Calculated properties

At the r²SCAN on HSE06 geometries level, the O–Ga complex (O_{As}–Ga_{As}) in GaAs (charge 0, spin 1/2, about C1 symmetry, nucleus: As with 4 Ga at 2.46 to 2.52 Å, 3.77 Å from the atom with the most spin) shows an eQV_zz/h at the ⁷⁵As nucleus of 31.3 MHz and a spin density integrated over the atom's Voronoi cell of 0.075 electrons.